{"compound": "W-site Mg in amorphous W₃₉Si₂₃N₃₈", "system": "mean over sites", "method": "PBEsol on r²SCAN geometries", "remark": "not checked against measurements; a learned potential made the glass; only 2 sites gave a value; sites were chosen for an easy hop of the host's atom", "activation energy of the vacancy hop relative to W's own (barrier difference less binding) [eV]": -0.75}